{"compound": "K2TaNbO6", "space_group": "Imm2", "method": "mBEEF", "electron effective mass m* [m_0]": 0.50}
{"compound": "YSc2AlN4", "space_group": "Cm", "method": "r2SCAN", "calculated minimum direct energy gap [eV]": 1.730}
{"compound": "RbAlS2", "space_group": "P42/m", "method": "r2SCAN0", "calculated bandgap energy [eV]": 5.0}
{"compound": "ScTiMn4", "space_group": "F-43m", "system": "parallel magnetic moments", "method": "PBEsol", "atomic volume [Å3/atom]": 13}
{"compound": "Sr2Ag2CoO2Se2", "space_group": "I4/mmm", "method": "PBEsol", "atomic volume [Å3/atom]": 17}
{"compound": "Pb4SrTe5", "space_group": "R-3m", "method": "HSE06", "calculated minimum direct energy gap [eV]": 1.470}
{"compound": "Pd6Pt", "space_group": "C2/m", "method": "GFN1-xTB (tight binding)", "modulus of rigidity (Hill average) [GPa]": 13.80, "Young's modulus (Voigt–Reuss–Hill average) [GPa]": 40.20, "Hill-averaged Poisson ratio": 0.456, "polycrystalline longitudinal sound velocity [km s⁻¹]": 3.723, "transverse acoustic velocity vT in polycrystalline form [km s⁻¹]": 1.058, "elastic-constant Debye temperature TD [K]": 142.4}
{"compound": "Ni2AuIn4", "space_group": "R-3m", "method": "r2SCAN", "atomic volume [Å3/atom]": 20}